{"compound": "electron-induced gas-phase heterolytic cleavage of SnCl3(OAc) to SnCl3⁻ and OAc⁺ with rearrangement of the cation", "method": "ωB97M-V//ωB97X-D3(BJ)", "remark": "not checked against measurements", "thermochemical threshold at 0 K [eV]": 7.20}
{"compound": "gas-phase ion-pair formation e⁻ + Ga(vinyl)2 → Ga(vinyl)⁺ + C2H3⁻ + e⁻", "method": "PBE0-D3(BJ)//ωB97X-D3(BJ)", "remark": "not checked against measurements", "thermochemical threshold at 0 K [eV]": 9.02}
{"compound": "gas-phase dissociative ionization e⁻ + SiH3(CH2Ph) → SiH3⁺ + CH2Ph + 2 e⁻", "method": "PBE0-D3(BJ)//ωB97X-D3(BJ)", "remark": "not checked against measurements", "thermochemical threshold at 0 K [eV]": 11.27}
{"compound": "non-resonant production of the fragment ion pair V⁺ + OH⁻ by electron impact on gaseous V(OH)", "method": "ωB97M-V//ωB97X-D3(BJ)", "remark": "not checked against measurements", "thermochemical threshold at 0 K [eV]": 9.22}
{"compound": "gas-phase EI fragmentation pathway WOF4(AsH3) + e⁻ → [WOF4]⁺ + AsH3 + 2e⁻", "method": "PBE0-D3(BJ)//ωB97X-D3(BJ)", "remark": "not checked against measurements", "thermochemical threshold at 0 K [eV]": 13.05}
{"compound": "gas-phase dissociative electron attachment e⁻ + n-C3F7OCF=CF2 → CF3CFCF2OCFCF2 + F⁻", "system": "parent molecule: perfluoro(propyl vinyl ether)", "method": "r2SCAN-D4//ωB97X-D3(BJ)", "remark": "not checked against measurements", "thermochemical threshold at 0 K [eV]": 1.54}
{"compound": "gas-phase dissociative ionization e⁻ + Se(SMe)2 → Se(SMe)⁺ + SMe + 2 e⁻", "method": "r2SCAN-D4//ωB97X-D3(BJ)", "remark": "not checked against measurements", "thermochemical threshold at 0 K [eV]": 10.53}
{"compound": "gas-phase dissociative ionization e⁻ + HfMeCl3 → HfCl3⁺ + CH3 + 2 e⁻", "method": "ωB97M-V//ωB97X-D3(BJ)", "remark": "not checked against measurements", "thermochemical threshold at 0 K [eV]": 11.19}
{"compound": "gas-phase dipolar dissociation e⁻ + SiF3(NH3) → SiF3⁻ + NH3⁺ + e⁻", "method": "CCSD(T)//ωB97X-D3(BJ)", "remark": "not checked against measurements", "thermochemical threshold at 0 K [eV]": 8.15}
{"compound": "gas-phase dissociative ionization e⁻ + c-C4H2F4 → C4HF4 (SMILES FC1(F)[C]=CC1(F)F) + H⁺ + 2 e⁻", "system": "parent molecule: 3,3,4,4-tetrafluorocyclobutene", "method": "PBE0-D3(BJ)//ωB97X-D3(BJ)", "thermochemical threshold at 0 K [eV]": 18.48}
{"compound": "the gas-phase dissociative electron attachment e⁻ + Si(OH)2(OEt)2 → Si(OH)2(OEt) + OEt⁻", "method": "B2GP-PLYP-D3(BJ)//ωB97X-D3(BJ)", "remark": "not checked against measurements", "thermochemical threshold at 0 K [eV]": 3.68}
{"compound": "gas-phase ion-pair formation e⁻ + GeH(OMe)2 → GeH(OMe)⁻ + OCH3⁺ (rearranged) + e⁻", "method": "r2SCAN-D4//ωB97X-D3(BJ)", "remark": "not checked against measurements", "thermochemical threshold at 0 K [eV]": 8.82}
{"compound": "gas-phase dissociative electron attachment e⁻ + SiMe2 → SiMe⁻ + CH3", "method": "CCSD(T)//ωB97X-D3(BJ)", "remark": "not checked against measurements", "thermochemical threshold at 0 K [eV]": 2.30}
{"compound": "gas-phase EI fragmentation WO2F + e⁻ → [WOF]⁺ + O + 2e⁻", "method": "r2SCAN-D4//ωB97X-D3(BJ)", "remark": "not checked against measurements", "thermochemical threshold at 0 K [eV]": 16.10}
{"compound": "the gas-phase dissociative ionization e⁻ + MoCl4(OEt) → MoCl4 + OEt⁺ (rearranged) + 2 e⁻", "method": "ωB97M-V//ωB97X-D3(BJ)", "remark": "not checked against measurements", "thermochemical threshold at 0 K [eV]": 8.44}
{"compound": "gas-phase dissociative electron attachment e⁻ + Zn(OH)(iPr-amd) → Zn(OH)⁻ + iPr-amd", "system": "iPr-amd: N,N'-diisopropylacetamidinato", "method": "ωB97M-V//ωB97X-D3(BJ)", "remark": "not checked against measurements", "thermochemical threshold at 0 K [eV]": 2.17}